Computed values

[mBJ] NiMgKO6I (P312) (remark: doubtful): direction-averaged hole mass m_h (harmonic mean) = 4.787 m₀
[DFT (PBEsol)] Zr2As3PS12 (Pm): direction-averaged hole mass m_h (harmonic mean) = 0.874 m₀
[r2SCAN meta-GGA] potassium hexachlorostannate (Fm-3m), ε = +2.4% along [110], all other strain components zero (remark: doubtful): direction-averaged hole mass m_h (harmonic mean) = 1.210 m₀
[DFT (PBE)] zirconium silicate (P4/nbm), sheared by +4.5% between the [100] and [001] axes (remark: doubtful): direction-averaged hole mass m_h (harmonic mean) = 1.950 m₀
[DFT (PBE)] CuInHfTiO6 (R3) (remark: doubtful): direction-averaged hole mass m_h (harmonic mean) = 3.917 m₀
[DFT (PBE)] Zn3CdO4 (Cm), 12 GPa: direction-averaged hole mass m_h (harmonic mean) = 0.281 m₀
[DFT (PBEsol)] ZrHfPb2O6 (Fm-3m) (remark: doubtful): direction-averaged hole mass m_h (harmonic mean) = 0.709 m₀
[DFT (PBE)] Zr3Ge3N8 (R3) (remark: doubtful): direction-averaged hole mass m_h (harmonic mean) = 2.456 m₀